Computed values

intermetallic MgGa6Al in P4/mmm by AM05 (remark: doubtful: it includes the strain energy of another functional's geometry) => E_form -0.04 eV atom⁻¹
OsRuFe2P4 in Pm by LAK (remark: doubtful: it includes the strain energy of another functional's geometry) => E_form -0.23 eV atom⁻¹
GeO (germanium(II) oxide) in Pmma by rev-vdW-DF2 => E_form -1.07 eV atom⁻¹; vs experimental value: GeO (phase not stated): formation enthalpy = -261.9 kJ/mol (298.15 K, brown form)
AuGaF5 in P4/n by r2SCAN+D3(BJ)-ATM+SOC (remark: doubtful: it includes the strain energy of another functional's geometry) => E_form -1.90 eV atom⁻¹
titanium tungsten oxide Ti2W3O12 in Pbcn by DFT (PBEsol) => E_form -2.41 eV atom⁻¹
gold copper sulfide AuCuS in Cmcm by DFT (r2SCAN) (remark: doubtful: it includes the strain energy of another functional's geometry) => E_form -0.15 eV atom⁻¹
WC-type zirconium monotelluride by WC (remark: doubtful: it includes the strain energy of another functional's geometry) => E_form -0.96 eV atom⁻¹
intermetallic Mg2Y3Al in P-3m1 by DFT (r2SCAN) => E_form -0.26 eV atom⁻¹
InSbS2 in R3m by optB88-vdW (remark: doubtful: it includes the strain energy of another functional's geometry) => E_form -0.41 eV atom⁻¹
manganese germanide Mn5Ge2 in C2/c by BLYP (remark: doubtful: it includes the strain energy of another functional's geometry) => E_form 0.19 eV atom⁻¹
AuAlSnSe4 in C2, C2 order by SevenNet-0 (machine-learned potential) => E_form -0.46 eV atom⁻¹
vanadium selenide V5Se2 in I4/mmm by rVV10 => E_form -0.33 eV atom⁻¹
AgTeO3 in P2_1/m by SevenNet-0 (machine-learned potential) => E_form -0.76 eV atom⁻¹
platinum tin antimonide Pt5SnSb in P4/mmm by SCAN (remark: doubtful: it includes the strain energy of another functional's geometry) => E_form -0.34 eV atom⁻¹
Co4Pd3Ni3 in P3m1 by vdW-DF2 (remark: doubtful: it includes the strain energy of another functional's geometry) => E_form 0.20 eV atom⁻¹
tungsten titanium molybdenum sulfide W2TiMoS8 in P3m1 by SCAN+rVV10 (remark: doubtful: it includes the strain energy of another functional's geometry) => E_form -1.04 eV atom⁻¹